Calculated properties

Within r2SCAN+rVV10, the band of the bend of OH bonded to Hf (3 modes per cell) on hydroxylated (-111) face of monoclinic-phase HfO2 with singly coordinated OH at 2.3 nm⁻², bridging OH at 2.3 nm⁻² and molecular H2O at 2.3 nm⁻² (cell area 1.3 nm²) is found to have a share of the assigned vibration in the band of 65 %.
one Ru atom on defect-free freestanding single-layer 1H-MoTe2 was studied in HSE06+rVV10 on r2SCAN+rVV10 geometries (remark: not checked against measurements; a trap on the path costs more to leave), where its cross-layer diffusion barrier starting at the landing site equals 0.83 eV.
an O vacancy near the interface of Al2O3 on Al0.25Ga0.75N(0001) (2.7 Å into the amorphous Al2O3 from interface 1, the Ga face, (0001), of Al0.25Ga0.75N against Al2O3, at a site bonded to 4 Al) was studied in DFT (r2SCAN) (remark: one site in one model; includes a wider rearrangement of the stack; not converged with the cell's size; a lower structure may be missing; the same calculation in HSE06 missed its lab check), where its effective electron correlation energy, U_eff, of the defect in charge state +1 equals -1.46 eV.
Within ωB97M-V//ωB97X-D3(BJ), gaseous C7H4N (SMILES N#Cc1cc[c]cc1) (remark: not checked against measurements) is found to have an adiabatic IP of 8.73 eV.
Within PBEsol on r2SCAN geometries, a struck Si lattice atom in carborundum (P63mc) (4H polytype, PKA on one of the inequivalent sites with 4 C nearest neighbors, 192-atom supercell at 0 K, recoil along [0 1 -1 0.21], 68° from the direction to a bonded neighbor, impact parameter 1.7 Å with the Si atom 2.6 Å ahead, single trajectory at a PKA energy of 24.8 eV) (remark: not checked against measurements) is found to have an excess energy of the relaxed damaged cell over the undamaged cell of 13.67 eV.
Within scalar-relativistic ωB97M-V, an isolated pair of neutral Ne and La atoms (lowest electronic state found, classical scattering by the repulsive part of the potential, by centre-of-mass energy) (remark: not checked against measurements) is found to have a momentum-transfer cross section at 100 eV of 3.50 Å², a momentum-transfer cross section at 300 eV of 2.09 Å², a momentum-transfer cross section at 1000 eV of 1.06 Å² and a momentum-transfer cross section at 3000 eV of 0.497 Å².
Within rev-vdW-DF2//r2SCAN+rVV10, the reaction Si-H* + HfCp(NMe2)3 → Si-Hf(C5H5)(NMe2)2* + HNMe2 (ligand exchange on a hydrogen-ended surface) on H-passivated Si(100)-(2×1), each dimer atom bonded to one H (1.18 nm² surface cell) (remark: not checked against measurements) is found to have an adsorption energy before reaction, E(adsorbed) − E(separated) of -0.64 eV, a reaction energy with both reactants and products at infinite separation of -0.12 eV, a reaction energy from separated reactants to separated products, best site found of -0.18 eV, a pre-desorption reaction energy, from separated reactants to adsorbed products of -0.44 eV and a desorption energy E_des (gaseous product) of 0.32 eV.
the gas-phase reaction HfBr4 + NH3 → HfBr3(NH2) + HBr was studied in PBE0-D3(BJ) (remark: not checked against measurements), where its enthalpy change of the reaction at 298 K equals 75.7 kJ/mol and its reaction entropy at 298 K and 1 bar equals 35 J/(mol K).
A C atom (in C3H7Cl2Si; bonded to 2 H and 2 C) of reacted Si(nPr)Cl3 (split into C3H7Cl2Si (on O and Zr) and Cl (on Zr)) on hydroxylated m-ZrO2(-111) at a bridging OH coverage of 4.5 nm⁻² (surface coverage 0.75 nm⁻²) was studied in PBEsol ΔSCF on r2SCAN+rVV10 geometries (remark: its lab check passed, but had no case like this; other products may be lower), where its C 1s binding energy (referenced to the vacuum level of the adsorbate-free surface, calibrated to one measured line) equals 289.21 eV.
Within r2SCAN+rVV10, the reaction Si-Si + HF → Si-F + H-Si of one molecule with one Si-Si bond in hydrogenated amorphous silicon, with 10% H (modelled as H12Si108) (at one 2.43 Å bond picked for a low product, with the attacked Si bonded to 4 Si, and the leaving Si to 4 Si at angles of 62°, 91° and 119° to the bond) (remark: a learned potential made the glass) is found to have a calculated gamma-point energy gap of the simulation cell before exposure to the molecule of 1.17 eV, a calculated cell bandgap at the Γ point with the molecule adjacent, prior to reaction of 1.16 eV and a calculated supercell band gap at Γ in the product state of 1.16 eV.
Within PBEsol ΔSCF on HSE06 geometries, a Si atom (bonded to 1 H at 1.49 Å and 3 Si at 2.32 to 2.33 Å; bonded to the added H; 5.4 Å into the Si from the interface) at a Si vacancy with added 2 H (charge +1; spin moment 1 μB; 3.8 Å into the Si from the interface) in a stack of Si3N4 layer on the (001) surface of silicon (remark: atoms' shifts narrowly missed their lab check; one small model of the interface; the mean of any spin-split line; the frozen core made Si's shifts 12% too large in test molecules) is found to have a BE(Si 2p) − mean BE(Si 2p inside defect-free Si) of 0.00 eV.
the gas-phase electron-impact dissociative ionization e + ZnF2 → ZnF⁺ + F + 2e was studied in r2SCAN-D4//ωB97X-D3(BJ) (remark: not checked against measurements), where its reaction threshold energy from thermochemistry at 0 K equals 14.74 eV.
An Al-on-Si substitution (Al_Si) in titanium disilicide (Fddd) (cell axes in order of increasing length a, b, c) was studied in RPBE (remark: not checked against measurements), where its E_f − E_f,min for Al sites, Ti-rich limit bounded by zero native defect formation energy equals 0.00 eV, its E_f − E_f,min for Al sites, Si-rich limit bounded by zero native defect formation energy equals 1.72 eV and its formation energy above that of the most favorable Al site, for chemical potentials at the middle of their allowed range equals 0.00 eV.
NH3 adsorbed on the clean Pd(111) surface (undissociated, 0.95 molecules/nm²) was studied in RPBE (remark: the same calculation in r2SCAN+rVV10 missed its lab check), where its adsorption energy, negative when adsorption is favourable equals -0.49 eV.
The reaction Ti(NMe2)4 → Ti(NMe2)3* + NMe2* (Ti(NMe2)4 = tetrakis(dimethylamido)titanium) at a full inhibitor layer of acetylacetone (enol) (bound by Hacac → C5H7O2* + ½ H2; 2.5 per nm²), less one molecule per cell, on clean ruthenium (0001) surface (lateral cell area 1.57 nm², under 10 Pa of gas) was studied in transition-state theory on optB88-vdW//r2SCAN+rVV10 (remark: not checked against measurements; from a constrained structure, not a true saddle; the inhibitors move aside, over an unknown barrier; with estimated vibrations), where its log10[k(250 °C)/s⁻¹] for the adsorbed precursor state reacting equals -9.8.
Within HISS, N_O in amorphous In-Ga-Zn-O (In:Ga:Zn = 3:2:1) (O site, original bond lengths 1.97 Å (Ga) and 2.12, 2.19, 2.22 Å (In)) (remark: a learned potential made the glass; not checked against measurements, and a related check on crystals missed; one site in one model) is found to have a trap depth Ec − Et (+/-) of 1.25 eV and a trap level Et − Ev (+/-) of 2.11 eV.